otherwise H-covered Si(110), band of the rock of SiH3 bonded to Si (mixed with the motion of the slab's own bonds; 2 modes per cell) at the reacting site after the step SiH3CH3(g) → SiH3* + CH3* (at two bonded surface atoms (bare Si and bare Si)), 1.3 nm² cell
functional: r2SCAN+rVV10
remark: the product may have lower forms
harmonic wavenumber of the band's lowest mode: 523 cm-1
harmonic wavenumber of the band's highest mode: 529 cm-1